{"compound": "Mo vacancy near the interface of h-BN on monolayer MoS2", "system": "3.1 Å into the monolayer MoS2 from interface 2, at a site bonded to 6 S", "method": "HISS", "remark": "one site in one model; one charge is only metastable; the carrier is trapped on other atoms nearby; not converged with the cell's size; the same calculation in HSE06 missed its lab check", "-2/-3 transition energy above the valence-band top of single-layer MoS2 [eV]": 2.53}
{"compound": "vacant O site near the amorphous SiO2/monolayer MoS2 interface", "system": "1.8 Å into the amorphous SiO2 from interface 1, at a site bonded to 2 Si", "method": "r2SCAN+rVV10", "remark": "one site in one model; a metastable level in HSE06; includes a wider rearrangement of the stack; not converged with the cell's size; the same calculation in HSE06 missed its lab check", "+2/+1 transition energy above the valence-band top of single-layer MoS2 [eV]": 0.99}
{"compound": "interstitial H near the interface of amorphous HfO2 on monolayer MoS2", "system": "4.3 Å into the amorphous HfO2 from interface 1, bonded to 1 Hf + 1 O at charge +1, bonded to 2 Hf at charge -1", "method": "TASK", "remark": "one site in one model; a metastable level in HSE06; its depth differs with its charge; the same calculation in HSE06 missed its lab check", "0/-1 transition energy above the valence-band top of single-layer MoS2 [eV]": 0.59}
{"compound": "Al2=O• dangling bond near the a-Al2O3/1L MoS2 interface", "system": "1.2 Å into the amorphous Al2O3 from interface 1", "method": "HISS", "remark": "one site in one model; the defect moves or rebonds away from this site; includes a wider rearrangement of the stack; not converged with the cell's size; its depth differs with its charge; the same calculation in HSE06 missed its lab check", "+1/-1 transition energy above the valence-band top of single-layer MoS2 [eV]": 0.83}